Calculated properties

| compound | symmetry | case | functional | remark | result |
|---|---|---|---|---|---|
| CpH* on Al-terminated Ni2Al3(10-11) | - | - | rev-vdW-DF2 | this method missed its lab check on binding energies | harmonic free energy of adsorption at 10 Pa (200 °C) -0.62 eV; harmonic free energy of adsorption at 10 Pa (300 °C) -0.34 eV; harmonic free energy of adsorption at 10 Pa (400 °C) -0.06 eV |
| clean c-TaN(100) with a distorted structure | - | C atom (in C6H18N3Sn; bonded to 3 H and N; one of 6 alike) of reacted Sn(NMe2)4 (split into C6H18N3Sn (on Ta) and C2H6N (on Ta)), adsorbate coverage of 0.65 per nm² | r2SCAN ΔSCF on r2SCAN+rVV10 geometries | not checked against measurements; the thin slab distorts; the surface is metastable, as it has a lower form; the slab is probably too thin, so it may be 0.4 eV off; other products may be lower | core-level C 1s binding-energy shift (relative to C bonded to 3 H and N in gaseous Sn(NMe2)4, after adding the adsorbate-free surface's work function) -1.45 eV; initial-state part of the C 1s shift (relative to C bonded to 3 H and N in gaseous Sn(NMe2)4, after adding the adsorbate-free surface's work function) 0.55 eV; final-state (screening) part of the C 1s shift (relative to C bonded to 3 H and N in gaseous Sn(NMe2)4, after adding the adsorbate-free surface's work function) -2.00 eV |
| polar Pca2₁ phase of Hf0.5Zr0.5O2 with 12.5 cat.% Ce | - | ε = 0% (biaxial), (001) film, Hf14Zr14Ce4O64 SQS supercell, uniform P reversal, spacer and polar layers trading places | GGA-PBEsol | not checked against measurements | switching barrier 37.6 meV per formula unit; energy of the reversed state relative to the start, with the dopants left in place 4.8 meV per formula unit; spontaneous polarization (half the charge switched along c) 48.0 μC/cm² |
| ferroelectric orthorhombic hafnia | - | N–Ti complex (NO–TiHf), charge 0, spin 1/2, on the O site with 3 Hf at a mean 2.10 Å, about C1 symmetry, nucleus: O with 2 Hf at 2.04 to 2.14 Å and 1 Ti at 2.07 Å, 2.61 Å from the atom with the most spin | DD-PBE0 on HSE06 geometries | this charge is never the stable one; the electron may be partly the host's own | isotropic ¹⁷O hyperfine coupling a -8.53 MHz; axial ¹⁷O hyperfine coupling b (A∥ = a + 2b) -6.43 MHz; quadrupole coupling eQVzz/h of ¹⁷O 1.81 MHz; net spin on the atom (in its Voronoi cell) 0.036 electrons |
| HfSiO4 with an amorphous structure | - | reaction Si-O + H2S → Si-SH + H-O of one molecule with one Si-O bond, one 1.61 Å Si–O bond picked for a low transition state and a low product, attacked Si bonded to 4 O, leaving O bonded to 1 Si and 1 Hf at 137° to the bond | transition-state theory on r2SCAN+rVV10 | not checked against measurements; a learned potential made the glass; other bonds change too; the search is unsure in glasses with a metal; the highest of 2 saddles; includes the molecule's move from another atom, where it may react more easily; the attacked bond doesn't fully break; a higher saddle may lie on the way; no tunnelling or back reaction | log10 of the rate constant in s⁻¹ (once the molecule is beside the bond, 400 °C) 8.6; log10 of the rate constant in s⁻¹ (once the molecule is beside the bond, 900 °C) 10.2 |
| an In vacancy near the interface of pseudomorphic In0.5Ga0.5As on InP(001) | - | 6.7 Å into the InP from interface 1, at a site bonded to 4 P | HISS | one site in one model; a metastable level in HSE06; the defect moves or rebonds away from this site; not converged with the cell's size; the same calculation in HSE06 missed its lab check | transition level above valence band of In0.5Ga0.5As (-1/-2) 0.19 eV |
| amorphous In-Ga oxide (In:Ga = 1:2) | - | O atom (bonded to 3 In and 1 Ga; 3.27 Å from the defect) at an O vacancy (charge +2; the missing O was bonded to 1 In and 2 Ga; nearest metals In at 2.4 Å, Ga at 2.5 Å, Ga at 2.6 Å, Ga at 2.8 Å and Ga at 3.2 Å) | HSE06 on r2SCAN geometries | such values missed their lab check; a learned potential made the glass; includes a lasting rearrangement of the glass | quadrupole coupling C_Q of ¹⁷O -1.31 MHz |
| 1T-HfS2-monolayer-supported Mn4 cluster | - | lowest-energy structure found, unreacted with the surface | rev-vdW-DF2 | the same calculation in r2SCAN+rVV10 missed its lab check; the flat form isn't level | binding energy per atom against isolated adatoms (positive if bound) -0.36 eV; energy to detach one atom as an isolated adatom -0.78 eV; binding energy per atom against free atoms (positive if bound) 2.31 eV; energy to split into adsorbed clusters of 2 and 2 atoms -0.24 eV |
| monoclinic ZrO2 | P21/c | C on O's site next to Y on Zr's site, charge +2, at a 3-fold site of O, C1 symmetry, local vibrational mode: the 2nd highest of 2, mainly a stretch of O-C | r2SCAN meta-GGA | - | share of the mode's kinetic energy (on the defect's C) 0.63; share of the mode's kinetic energy (on an O 1.41 Å from the defect's C) 0.30; share of the mode's kinetic energy (on an O 1.37 Å from the defect's C) 0.02 |
| the aqueous cleavage of the Si-N bond of SiF3-N(SiH3)2 (a cluster model of silicon nitride) by HF | - | 1 further explicit water, etchant at 1 mol/L, associative path | DLPNO-CCSD(T)/CBS//B3LYP-D4 plus ωB97M-V/SMD solvation | this method missed its lab check; ωB97M-V's Si-N barriers are far below those from measured etch rates | Gibbs energy barrier at 25 °C (largest rise from the reactants or any minimum reached first) 71.7 kJ/mol; log10 of the Eyring rate per bond in s⁻¹ (25 °C, 1 mol/L of etchant) 0.2 |
| (111)-oriented polar orthorhombic ZrO2 (space group Pca2_1) between short-circuited (0001)-oriented ruthenium electrodes | - | 6 cation planes thick, hcp Ru strained to fit the film, abrupt single-domain model, polarization counted from cubic fluorite, with 1 O removed for each outermost cation at its top interface, polarized away from the top interface | PBEsol on r2SCAN+rVV10 geometries | not checked against measurements; includes any change in the interface's reconstruction | energy change from the stoichiometric interface (relative to O2 at 0 K, uncorrected) 3.81 eV per O removed |
| aqueous [Cu(C6H15NO3)(H2O)]²⁺ | - | trigonal bipyramidal, doublet, ligand bound by 3 alcohol OH and 1 amine N, protonated at coordinated alcohol O ×3; ligand, in any protonation state: triethanolamine | B3LYP-D4/C-PCM with no outer waters | a structure keeps a stray imaginary mode | highest harmonic wavenumber 3800 cm-1 |
| aq. reaction forming Si(OH)4 plus SiH2(SiH3)2 from H2O plus Si(OH)3(SiH(SiH3)2) | - | 1 M undissociated species in pure water, implicit solvent only | PBE0-D3(BJ)/SMD//B3LYP-D4 | checked against only a few measurements | Gibbs energy of reaction at 25 °C -100.6 kJ/mol |
| surface obtained by adsorbing 6.0 HCl per nm² on bare a-InGaZnO4 | - | surface area of 1.16 nm² per cell | rev-vdW-DF2//r2SCAN+rVV10 | a rebuilt layer, which a real surface needn't reach; one patch of a glass that a learned potential made | shift of the vacuum level from the unmodified surface (against the potential deep in the slab) 0.34 eV |
| H2O on Ir(111) with 2.9 preadsorbed PF3 per nm² | - | in-plane cell area 1.03 nm² | r2SCAN+rVV10//rev-vdW-DF2 | the same calculation in rev-vdW-DF2 missed its lab check on clean surfaces | adsorption energy (negative if bound) -0.69 eV; change in adsorption energy from the clean surface (positive if weaker) 0.01 eV |
| Ge diffusion along the fcc Cu Σ3[1-10](111) STGB | - | - | r2SCAN meta-GGA | this method missed its lab check | migration barrier of the pair of substitutional Ge and a vacancy on Cu sites (along [1-10]) 0.81 eV; migration barrier of the pair of substitutional Ge and a vacancy on Cu sites (along [11-2]) 0.81 eV |
| isolated Sb adatom on a 1T-PtSe2 monolayer | - | - | r2SCAN+rVV10 | not checked against measurements | adsorption energy from the free atom (negative if bound) -1.068 eV |
| Ge(110) surface with all other surface sites capped by H | - | reaction Br* + H* → HBr(g) (recombinative desorption) at two top atoms that face each other across a trough (Ge-Br and Ge-H), A = 1.36 nm² per surface cell | rev-vdW-DF2//r2SCAN+rVV10 | r2SCAN+rVV10 missed its lab check on barriers; no saddle was found | activation barrier 2.33 eV; overall barrier (largest rise from any state to a later one, desorption included) 2.33 eV |
| C on Si's site with added H near the interface of nitrided SiO2 on the polar faces of 4H-SiC | - | 0.7 Å into the 4H-SiC from interface 1, the Si face, (0001), of 4H-SiC against nitrided SiO2 | TASK | one site in one model; one charge is only metastable; the passivant doesn't stay bonded at the defect; its depth differs with its charge; the same calculation in HSE06 missed its lab check | transition level above valence band of 4H-SiC (+2/+1) -2.01 eV |
| ScAl | Pm-3m | Pt migration by the vacancy mechanism, on Al's site, paired with a vacancy of Al, rich limits set by the pure elements or spontaneous vacancies, ignoring other compounds | RPBE on r2SCAN geometries | the same calculation in r2SCAN missed its lab check; the whole cell distorts, so it may depend on the cell's size; an upper bound; diffusion in real samples may be far faster | activation energy of diffusion with equilibrium vacancies (Sc-rich) 2.55 eV; activation energy of diffusion with equilibrium vacancies (Al-rich) 3.42 eV |
| the reaction Rh(C2H4)2(acac)* → Rh(CH3C(O)CHC(CH2)O)(C2H4)2* + H* on Rh(211) precovered with 11.2 B per nm² | - | 1.78 nm² cell, acac: acetylacetonate | rev-vdW-DF2 | - | C-H distance in the transition state (breaking bond) 1.48 Å; magnitude of the transition state's imaginary frequency (rigid slab) 945 cm-1; net Bader charge on the adsorbate in the transition state -0.29 e; zero-point correction to the forward barrier -0.15 eV |
| zinc blende gallium(III) arsenide | F-43m, cubic | Ti in an interstitial position (Ti_i), charge +1, spin 3/2, about Td symmetry, nucleus: Ti with 4 Ga at 2.63 Å and 6 As at 2.85 Å, part of the defect and with the most spin | PBEsol on HSE06 geometries | not checked against measurements | quadrupole coupling eQVzz/h of ⁴⁷Ti 0.00 MHz |
| ordered Hf0.5Zr0.5O2 | Pc, monoclinic | Al–vacancy complex (AlZr–VO), polar orthorhombic phase, Hf and Zr in alternate (001) planes, charge 0, spin 1/2, on the O site with 2 Hf and 2 Zr at a mean 2.19 Å, about C1 symmetry, nucleus: Hf with 6 O at 2.03 to 2.25 Å, 3.44 Å from the atom with the most spin | PBEsol on HSE06 geometries | - | net spin on the atom (in its Voronoi cell) 0.126 electrons |
| (110)-oriented silicon with hydrogen surface termination outside the reaction site | - | band of the Si-H stretch of SiH3 bonded to Si (the lower in wavenumber of 2 such; 2 modes per cell) at the reacting site after the step SiH3CH3(g) → SiH3* + CH3* (at two bonded surface atoms (bare Si and bare Si)), in-plane cell area of 1.3 nm² | rev-vdW-DF2 | not checked against measurements; the product may have lower forms | infrared intensity (per cell, field normal to the surface) 27 km/mol |
| aqueous cleavage of the Hf-O bond of Hf(OH)3-OZr(OH)3 (a cluster model of doped or mixed HfO2) by F⁻ | - | 3 extra explicit H2O, [etchant] = 1 M, incoming ligand coordinates to the metal first | PBE0-D3(BJ)/SMD//B3LYP-D4 | this method missed its lab check; the metal has fewer neighbors than in many solids, so may react far more easily than its film; the metal may hold too few waters; ωB97M-V's barriers on metals are below measured ones; forms with a further bridge, which can be much lower, were left out | log10 of the Eyring rate per bond in s⁻¹ (25 °C, 1 mol/L of etchant) 4.0 |
| gaseous LaOF | - | name: fluorooxolanthanum | G0W0@ωB97X-D3(BJ)//ωB97X-D3(BJ) | not checked against measurements | binding energy of occupied level 7 (counted from the highest, with levels of like energy grouped) 25.6 eV; binding energy of occupied level 8 (counted from the highest, with levels of like energy grouped) 28.0 eV; binding energy of occupied level 9 (counted from the highest, with levels of like energy grouped) 33.3 eV |
| amorphous In2O3 | - | In atom (bonded to 5 O; 3.46 Å from the defect) at an O vacancy with one H 2.1 Å away (charge -1; as H on metal; the missing O was bonded to 3 In; the metals nearest to the vacant site are In at 1.6 Å, In at 1.8 Å, In at 2.1 Å, In at 3.6 Å and In at 3.8 Å) | r2SCAN meta-GGA | such values missed their lab check, which had only other elements; a learned potential made the glass; it may ionize in a larger cell; metals trap two of the electrons, and in HSE06 such forms are almost never as stable as charge +1 | quadrupole coupling C_Q of ¹¹⁵In 124 MHz; field-gradient asymmetry η 0.34 |
| reaction Ni(CH2CHCH2)(Cp)* → Ni(CH2CHCH2)* + (Cp)* on Ni-terminated δ-Ni2Si(100) (axes b < a < c) precovered with 4.8 I per nm² | - | in-plane cell area 1.05 nm² | harmonic transition-state theory on RPBE//rev-vdW-DF2 | the layer rearranges into a higher form than its reference, and a lower one may exist; may be too fast, as any rise to the separated fragments isn't counted | log10 of the reaction probability per collision from the gas (300 °C, if the layer doesn't block it) -30.7 |
| intermediate of the gas-phase ligand exchange Ru(acac)2(CO)2 + AlCl3 → Ru(acac)Cl(CO)2 + Al(acac)Cl2 | - | singlet, with both the old and the new bonds; acac: acetylacetonate | ωB97X-D3(BJ) | - | entropy at 298 K and 1 bar relative to the separated reactants -192.0 J/(mol K); total Hirshfeld charge on the first reactant's atoms 0.38 e |
| α-cristobalite SiO2(101) surface with 4.9 single silanol groups per nm² | - | N atom (in H5N2Si; bonded to H, N and Si) of the adsorbed product of the step O-SiH3* + N2H4 → O-SiH2(NHNH2)* + H2 (earlier: SiH3(NiPr2) binds at O-H and loses NiPr2 as HNiPr2), adsorbate coverage of 0.61 per nm² | PBEsol ΔSCF on r2SCAN+rVV10 geometries | not checked against measurements; the product may have lower forms | core-level N 1s binding-energy shift (relative to N bonded to 2 H and N in gaseous N2H4) -0.61 eV |
| amorphous In-Ga oxide (In:Ga = 2:1) | - | O atom (neighbours Ga at 1.85 Å (which has 4 O), In at 2.08 Å (5 O), In at 2.31 Å (5 O); 2.19 Å from the defect) at an O vacancy (charge +2; the missing O was bonded to 2 In and 2 Ga; nearest metals In at 2.1 Å, Ga at 2.2 Å, In at 2.2 Å, Ga at 2.5 Å and Ga at 3.7 Å), 1 eV broadening, energy scale calibrated to ZnO's measured peak | LAK with a full core hole on r2SCAN geometries | such values missed their lab check; a learned potential made the glass | onset of the O K-edge absorption (where the cross-section reaches 0.25 Mb) 530.79 eV; centroid of the O K-edge absorption (over 528 to 548 eV) 538.25 eV; peak energy of the O K-edge absorption (1st of 3 peaks) 533.7 eV; peak energy of the O K-edge absorption (2nd of 3 peaks) 537.8 eV; peak energy of the O K-edge absorption (3rd of 3 peaks) 544.2 eV |
| a-InGaO (In:Ga = 1:5) | - | O atom (neighbours Ga at 1.83 Å (which has 3 O), Ga at 1.90 Å (4 O), In at 2.15 Å (5 O); 3.0 Å from the defect) at an O vacancy holding one H (charge +1; as H on metal; the missing O was bonded to 3 Ga; nearest metals Ga at 1.9 Å, Ga at 2.2 Å, Ga at 2.5 Å, Ga at 3.4 Å and Ga at 3.4 Å) | HSE06 ΔSCF on r2SCAN geometries | not checked against measurements; a learned potential made the glass; includes a lasting rearrangement of the glass; without the cell's charged background, about 0.2 eV higher per unit of positive charge | core-level O 1s binding-energy shift (relative to its element's mean in the defect-free film) -0.23 eV |